Calculated properties

Sc3Ni7B2 (P63/mmc) / PBEsol / shear modulus μ 87 GPa / Young's modulus E 224 GPa
Cd10GdNaO8S4 (No. 1) / r2SCAN / energy relative to competing phases 142 meV per atom
CaCuF4 (I4/mcm) / r2SCAN+rVV10 / magnetic moment 0.00 Bohr magnetons per atom
Cu2AlBS4 (I-4) / HSE06 / theoretical smallest direct band-gap energy Eg,dir 3.02 eV / ρ_calc 3.72 g/cc / energy relative to competing phases 12 meV per atom
Ti9Cd2Tl2Al2C5 (R3m) / r2SCAN+rVV10 / formation energy -0.68 eV atom⁻¹
K8Ta7MoO23N (P4mm) / r2SCANh / theoretical Eg (with SOC) 2.53 eV / ρ_calc 6.73 g/cc / energy relative to competing phases 25 meV per atom
AlZnMgLiS4 (No. 82) / r2SCAN / magnetic moment 0.00 Bohr magnetons per atom
RhRe (No. 62) / r2SCAN / electrical resistivity of a square nanowire 8 nm wide at 300 K (r2SCAN) 22.5 micro-ohm cm
Mg8Bi15PbTe32 (No. 8) / r2SCAN+rVV10 / ρ_calc 6.97 g/cc / energy relative to competing phases 18 meV per atom / cohesive energy of the solid 2.90 eV atom⁻¹ / total DOS at the Fermi energy 0.13 per eV per atom
MoKO2 (No. 166), neutral V_Mo / r2SCAN+U / change in total supercell magnetisation on introducing a vacancy 0.00 Bohr magnetons
NbTiTe4 (No. 11) / r2SCAN+D4 / bulk elastic modulus 31 GPa
CrB-type YCo (Cmcm) / r2SCAN+rVV10 / maximum on-site magnetic moment 1.47 Bohr magnetons / μ_0M_s 0.00 T / abs((N_↑ − N_↓)/(N_↑ + N_↓)) at EF 0.00 % / E(lowest non-FM order) − E(FM) -64 meV per magnetic atom; vs lab value: YCo (amorphous): saturation moment per atom = 0.3 μB (film, 4.2 K)
YAl3C3 (P63/mmc) / r2SCAN / bulk elastic modulus 167 GPa
PtGe11O24 (C2) / r2SCANh / theoretical Eg 3.40 eV
Cs2K2Mg3F10 (I4/mmm) / r2SCAN+rVV10 / elongation of the crystal's equilibrium form 1 / equilibrium crystal shape (ECS) flatness 1.54 / dominant facet family's share of the equilibrium crystal shape (ECS) area 45 % / mean specific surface energy of the Wulff polyhedron 0.44 J/m^2 / E_f of a 5 nm nanoparticle -3.422 eV atom⁻¹ / sphericity of the Wulff shape 0.82
MnZn2CdN16H32Cl8 (No. 10) / r2SCAN+rVV10 / ρ_calc 2.44 g/cc / energy relative to competing phases 150 meV per atom / cohesive energy of the solid 3.32 eV atom⁻¹